Simulation summary

Crystal; System; Theory; Remark; Acid dissociation exponent at 25 °C; Standard Gibbs free energy of reaction at 25 °C [kJ mol⁻¹]
the aqueous equilibrium [In(C2H8N2)(H2O)4]³⁺ ⇌ [In(C2H8N2)(OH)(H2O)3]²⁺ + H⁺; ligand, in any protonation state: ethylenediamine; ωB97M-V/SMD//B3LYP-D4 with no outer waters and a literature proton hydration energy; "this method missed its lab check; the method's mean absolute error on like measurements is 4.1 log units"; -1.0; -5.9